Calculated properties

According to DD-PBE0 on HSE06 geometries, B on Al's site next to a vacancy of Al in wurtzite AlN [P63mc] (charge -2, spin 1/2, about C1 symmetry, nucleus: Al with 4 N at 1.87 to 1.95 Å, 1.95 Å from the atom with the most spin) (remark: the isotropic part lacks core polarization) has an isotropic ²⁷Al HFCC of -25.6 MHz and an axial part b of the aluminum-27 hyperfine interaction (A∥ = A_iso + 2b) of 0.91 MHz. According to r²SCAN on HSE06 geometries, the point defect N_{O} in alpha-Al2O3 [R-3c] (charge 0, spin 1/2, about C2 symmetry, nucleus: Al with 5 O at 1.86 to 2.00 Å and 1 N at 1.89 Å, 1.89 Å from the atom with the most spin, mean of 2 alike) (remark: the isotropic part lacks core polarization) has an isotropic ²⁷Al HFCC of -22.3 MHz and an axial part b of the aluminum-27 hyperfine interaction (A∥ = A_iso + 2b) of 1.44 MHz.